Cu (R-3m, #166) / PBEsol (remark: doubtful: the k-mesh, or the interpolation on it, may be too coarse) / in-plane (⊥ c) coefficient of linear thermal expansion at room temperature 13.79 10⁻⁶/K / CTE ∥ c at room temperature 14.85 10⁻⁶/K; vs experiment: Cu (Fm-3m): linear thermal expansion coefficient = 17 10⁻⁶/K (mean value); Cu (phase not stated): linear thermal expansion coefficient = 16.7 10⁻⁶/K (at standard temperature)